Computed values

DFT-HSE06 predicts that a (101)-oriented film of Sc<sub>2</sub>O (thickness ≈ 12 Å, Ga substituted for the outermost Sc) has a vacuum work function of 3.43 eV.

DFT-PBEsol gives the (010) surface of La<sub>3</sub>NTeSe (P2<sub>1</sub>/m, No. 11) (4.2-Å-thick slab) a vacuum work function of 2.39 eV.

DFT-HSE06 predicts that the (110) surface of YAgCuIn (F-43m) (7.1 Å film) has a vacuum work function of 3.80 eV.

DFT-HSE06 predicts that the (001) surface of Ti<sub>4</sub>W (P2<sub>1</sub>/m, No. 11) (13.8-Å-thick slab) has a vacuum work function of 3.25 eV.

DFT-r2SCAN predicts that the (101) surface of Zr<sub>4</sub>NiGa (P4/mcc, No. 124) (4.1-Å-thick slab) has a vacuum work function of 3.58 eV.

DFT-r2SCAN gives the (11-20) surface of CsPtF<sub>6</sub> (R-3m, No. 166) (8.0-Å-thick slab) a vacuum work function of 8.23 eV.

DFT-r2SCAN predicts that the (11-20) surface of Ta2NbWC3 (R3m) (4.6 Å film) has a vacuum work function of 3.98 eV.

DFT-PBEsol gives the (001) surface of Au<sub>2</sub>Cu (I4/mmm, No. 139) (11.4-Å-thick slab) (remark: doubtful) a vacuum work function of 5.12 eV.

r2SCAN+rVV10 predicts that the (110) surface of VNi<sub>2</sub>Zn (P4/mmm, No. 123) (9.0-Å-thick slab) has a vacuum work function of 4.64 eV.

DFT-PBEsol gives the (101) surface of Ti5Rh4Pt (P4/mmm) (8.6 Å film) a vacuum work function of 3.99 eV.

DFT-HSE06 gives the (11-20) surface of Mn<sub>4</sub>GaC<sub>2</sub>As (P-6m2, No. 187) (7.3-Å-thick slab) (remark: doubtful) a vacuum work function of 4.35 eV.

DFT-PBEsol gives the (100) surface of CaNi<sub>4</sub>Sb<sub>2</sub> (P4<sub>2</sub>/mnm, No. 136) (11.3-Å-thick slab) a vacuum work function of 3.78 eV.